{"formula": "Ag5Cu3", "sg": "Pmm2, No. 25", "case": "In atom occupying an Ag lattice site (In_Ag) (next to 7 Ag and 6 Cu), 1 in 20", "xc": "SG4", "D(E) averaged from about 0.4 eV below to about 0.4 eV above EF [states/eV per atom]": 0.293}